baddeleyite-type HfO$_{2}$, aluminum dopant on a hafnium site adjacent to a tungsten dopant on a hafnium site (Al$_{Hf}$–W$_{Hf}$), charge 0, spin 1/2, about C1 symmetry, nucleus: O with 1 W at 1.99 Å and 2 Hf at 2.09 to 2.15 Å, 1.99 Å from the atom with the most spin
functional: r²SCAN on HSE06 geometries
¹⁷O nuclear quadrupole coupling e²Qq/h: -2.76 MHz
spin-up minus spin-down electron count in the atom's Voronoi cell: 0.032 electrons

wurtzite GaN, scandium dopant on a gallium site adjacent to a fluorine interstitial defect (Sc$_{Ga}$–F$_{i}$), N↑ − N↓ equivalent to 1 μB at q = 0 and 0 μB at q = -1
functional: HSE06 + one-dimensional multiphonon theory
remark: one charge is never the lowest (negative U); from an extrapolated curve; other routes probably dominate; such values missed their lab check badly, and real capture can be far faster
hole capture cross section by direct multiphonon emission at 300 K for the defect in charge state -1: 5.7e-17 cm²
hole capture cross section by direct multiphonon emission at 150 K for the defect in charge state -1: 8.9e-18 cm²
hole capture cross section by direct multiphonon emission at 450 K for the defect in charge state -1: 1.2e-16 cm²
hole capture coefficient C$_{p}$ at 300 K by direct multiphonon capture, initial charge state -1: 5.7e-10 cm³/s
activation energy of the hole capture cross section near 300 K for charge state -1: 0.06 eV

reaction MoCp(CO)2(NO)* → Mo(CO)2(NO)* + (Cp)* on Mo(321) precovered with 6.6 CO per nm², in-plane cell area 1.67 nm²
functional: RPBE//rev-vdW-DF2
remark: the layer rearranges into a higher form than its reference, and a lower one may exist; only an estimate, as no saddle converged; the clean surface's value is doubtful
ΔE$_{a}$,app (covered − clean), with gas-phase reference states: 3.97 eV

lone Ag atom adsorbed on Rh(111) with both in-plane lattice constants expanded by 3%
functional: RPBE
remark: not checked against measurements; the program warned about an electronic state
hopping barrier along the easiest diffusion direction: 0.075 eV

zircon-type HfSiO$_{4}$, boron dopant on a silicon site adjacent to silicon on the hafnium site (B$_{Si}$–Si$_{Hf}$), charge -1, atom: B with 4 O at 1.45 to 1.57 Å, part of the defect
functional: r2SCAN
ground-state partial charge on boron from Bader analysis: 2.38 e

gaseous SnMe3(acac), name: (acetylacetonato)trimethyltin
functional: G0W0@ωB97X-D3(BJ)//ωB97X-D3(BJ)
remark: not checked against measurements
binding energy of the occupied level numbered 14 from the HOMO, degenerate sets counted once: 14.8 eV
binding energy of the occupied level numbered 15 from the HOMO, degenerate sets counted once: 15.3 eV
binding energy of the occupied level numbered 16 from the HOMO, degenerate sets counted once: 16.1 eV
binding energy of the occupied level numbered 17 from the HOMO, degenerate sets counted once: 16.2 eV
binding energy of the occupied level numbered 18 from the HOMO, degenerate sets counted once: 18.0 eV
binding energy of the occupied level numbered 19 from the HOMO, degenerate sets counted once: 19.2 eV

the reaction Co(CO)3(NO)* → Co(CO)2(NO)* + CO* on Al/Co-terminated CoAl(110) precovered with 17.6 Co per nm², 0.91 nm² cell
functional: optB88-vdW//rev-vdW-DF2
remark: the same calculation in rev-vdW-DF2 missed its lab check on clean surfaces' barriers; it may split as it lands; only an estimate, as no saddle converged; further bonds break past the saddle
energy barrier for the surface reaction from the adsorbed initial state: 0.32 eV

antipolar orthorhombic Pbca Hf$_{0.5}$Zr$_{0.5}$O$_{2}$ with cation fractions of 6.25% aluminum and 6.25% tantalum, epitaxial constraint: polar phase (001), biaxial strain -2%, orientation of lowest energy for this phase, 1 SQS, Hf$_{14}$Zr$_{14}$Al$_{2}$Ta$_{2}$O$_{64}$
functional: r²SCAN+rVV10
average Bader charge of Al: 2.60 e
average Bader charge of Hf: 2.73 e
average Bader charge of Zr: 2.69 e
average Bader charge of Ta: 3.03 e
average Bader charge of O: -1.36 e

zincblende gallium arsenide (F-43m), Tc incorporated on the Ga sublattice, charge 0, atom: Ga with 4 As at 2.45 to 2.47 Å, 4.0 Å from the defect
functional: PBEsol ΔSCF on r²SCAN geometries
remark: such values missed their lab check, which had only other elements; one k-point can split like atoms by about 0.3 eV
Ga 2p core-level shift (CLS) referenced to the ideal bulk crystal: -0.12 eV

Mo1 P1 (P-6m2, hexagonal), Sn solute, chemical potentials bounded by the elemental phases or spontaneous vacancy formation, competing compounds not considered
functional: r2SCAN
remark: this method missed its lab check
equilibrium activation energy Q for diffusion via P vacancies in the Mo-rich limit, measured from its lowest-energy site: 3.87 eV
P-rich equilibrium activation enthalpy of diffusion via V_P, with its most stable site as the zero of energy: 5.28 eV

single Pt adatom at an A step (with a square microfacet) of Ru(0001)
functional: r²SCAN+rVV10
remark: the slab's magnetism may be an artefact
total-energy difference, adatom at the base of the step minus adatom on the terrace: -1.197 eV

Co1 Si2 (Fm-3m, cubic), rhodium atoms randomly occupying cobalt lattice sites, 36% of Co sites, equivalent to 12.1 per 100 total lattice sites
functional: LDA on PBEsol geometries
N(E$_{F}$): 0.32 states/(eV atom)

zinc-blende AlP (F-43m, cubic), boron interstitial defect (B$_{i}$), defect charge +1, conc. 1E20 cm-3, temp. 300 K, relaxation-time approx., w/o free-carrier scattering
functional: HSE06 (partly with r²SCAN force constants) + T-matrix and Boltzmann transport
remark: the same calculation in r2SCAN missed its lab check on dopants that give free carriers; the defect's scattering is probably a little low; from a small supercell, whose images affect the defect strongly
frequency below which phonons contribute 50% of κ$_{L}$: 2.7 THz
Λ$_{ph}$ at 50% cumulative κ$_{ph}$: 100 nm

SiH$_{2}$Cl adsorbed on Si-terminated NiSi$_{2}$(111) precovered with 15.6 Ni per nm², in-plane cell area 1.15 nm²
functional: RPBE//rev-vdW-DF2
remark: the same calculation in rev-vdW-DF2 missed its lab check on clean surfaces
reaction energy to form it from the gases SiH$_{4}$, HCl and H$_{2}$: -1.75 eV
weakening of adsorption relative to the clean surface (positive if weaker): -0.79 eV

beta-Ga$_{2}$O$_{3}$, lithium dopant on a gallium site adjacent to a hydrogen interstitial defect (Li$_{Ga}$–H$_{i}$), charge 0, at a 4-fold site of Ga, C1 symmetry, local vibrational mode: the 2nd highest of 2, a bend or wag of H across its bond to O
functional: r2SCAN
remark: a nearby empty level may soften the modes too much; may lie within the host's longitudinal optical band
harmonic wavenumber: 849 cm-1
vibrational frequency in the harmonic approximation with lithium-6 rather than lithium-7 in the defect centre: 854 cm-1

gallium zinc oxide (amorphous, 1 Ga per 5 Zn), O atom (bonded to 1 Ga and 3 Zn; 3.96 Å from the defect) at interstitial H (charge -1; as a hydroxyl; nearest metals Zn at 2.5 Å, Zn at 2.5 Å, Zn at 3.3 Å, Zn at 3.4 Å and Zn at 3.6 Å)
functional: r2SCAN
remark: not checked against measurements; a learned potential made the glass; it may ionize in a larger cell; metals trap two of the electrons, and in HSE06 such forms are almost never as stable as charge +1; without the cell's charged background, about 0.2 eV higher per unit of positive charge; with the core hole its sign may differ
O 1s BE shift (initial state only) vs. mean O BE of the defect-free film: 0.24 eV
initial-state ΔBE(O 1s) vs. the same atom without the defect: 0.01 eV

gaseous SiMe3Cl, name: chlorotrimethylsilane
functional: G0W0@ωB97X-D3(BJ)//ωB97X-D3(BJ)
remark: not checked against measurements
binding energy of the occupied level numbered 8 from the HOMO, degenerate sets counted once: 22.4 eV
binding energy of the occupied level numbered 9 from the HOMO, degenerate sets counted once: 23.2 eV
binding energy of the occupied level numbered 10 from the HOMO, degenerate sets counted once: 24.9 eV

baddeleyite (ZrO$_{2}$), chromium dopant on a zirconium site (Cr$_{Zr}$), charge -2, spin 2, about C1 symmetry, nucleus: Zr with 7 O at 2.05 to 2.32 Å, 3.52 Å from the atom with the most spin
functional: r²SCAN on HSE06 geometries
remark: hardly checked against measurements for such a metal; the isotropic part lacks core polarization; in a test radical the isotropic part was over 25% off the all-electron value
b(⁹¹Zr) (axial hf coupling, A∥ = a + 2b): -0.17 MHz

amorphous In-Zn oxide (In:Zn = 5:1), O atom (bonded to 2 In and 2 Zn; 3.38 Å from the defect) at interstitial H (charge -1; as a hydroxyl; nearest metals Zn at 2.5 Å, Zn at 2.7 Å, In at 2.8 Å, In at 2.8 Å and In at 2.9 Å)
functional: HSE06 on r²SCAN geometries
remark: such values missed their lab check; a learned potential made the glass; it may ionize in a larger cell; metals trap two of the electrons, and in HSE06 such forms are almost never as stable as charge +1
¹⁷O quadrupole coupling constant (C_Q): -2.92 MHz

indium gallium oxide (amorphous, 1 In per 2 Ga), Ga atom (bonded to 4 O; to 5 O without the defect; 3.93 Å from the defect) at an O vacancy holding one H (charge -1; as H on metal; the missing O was bonded to 3 Ga; nearest metals Ga at 2.0 Å, Ga at 2.0 Å, Ga at 2.6 Å, In at 3.2 Å and Ga at 3.3 Å)
functional: HSE06 on r²SCAN geometries
remark: such values missed their lab check; a learned potential made the glass; metals trap two of the electrons, and in HSE06 such forms are almost never as stable as charge +1
⁷¹Ga quadrupolar coupling constant C_Q: -19.3 MHz

Ga1 In1 O4 Zn1 (R3m, rhombohedral), lead dopant on a gallium site (Pb$_{Ga}$), modeled as ordered, q = +1 defects at 1E20/cm³, no phonon scattering by electrons or holes
functional: HSE06 (partly with r²SCAN force constants) + T-matrix and Boltzmann transport
remark: the same calculation in r2SCAN missed its lab check on dopants that give free carriers; the real, disordered material conducts heat much less well
average defect scattering rate of 0.5 THz phonons from mass contrast alone: 0.022 ns⁻¹
average defect scattering rate of 1 THz phonons from mass contrast alone: 0.41 ns⁻¹
average defect scattering rate of 1.5 THz phonons from mass contrast alone: 3.0 ns⁻¹
average defect scattering rate of 2 THz phonons from mass contrast alone: 11 ns⁻¹
average defect scattering rate of 3 THz phonons from mass contrast alone: 21 ns⁻¹
average defect scattering rate of 4 THz phonons from mass contrast alone: 44 ns⁻¹

Si4O5N2 on Si(001), O atom (bonded to 2 Si at 1.62 to 1.65 Å with an angle of 168°; 4.4 Å from the defect's centre; 0.5 Å into the amorphous Si4O5N2 from the interface) at an O vacancy with added H (charge 0; spin moment 1 μB; 0.3 Å into the amorphous Si4O5N2 from the interface) in a stack
functional: HSE06 ΔSCF
remark: atoms' shifts narrowly missed their lab check; one small model of the interface; the mean of any spin-split line
O 1s binding energy shift relative to the average inside the defect-free amorphous Si$_{4}$O$_{5}$N$_{2}$: -0.80 eV

α-Al2O3 (R-3c), La on Al's site next to a vacancy of O, net spin 0 μB at charge 0 and 1 μB at charge -1
functional: DD-r²SCAN
remark: such values missed their lab check
vertical optical emission energy, conduction band to defect, charge 0 before capture: 0.72 eV
vertical defect-to-conduction-band transition energy, initial charge -1: 3.44 eV
vertical photoluminescence energy for hole capture at charge -1: 6.71 eV
vertical photoionisation energy for hole release from charge state 0: 9.42 eV

amorphous In2O3, O atom (bonded to 4 In at 2.12 to 2.35 Å), defect-free, quenched sample 7
functional: r²SCAN with semicore states
remark: such values missed their lab check; a learned potential made the glass
¹⁷O quadrupole coupling constant (C_Q): 1.10 MHz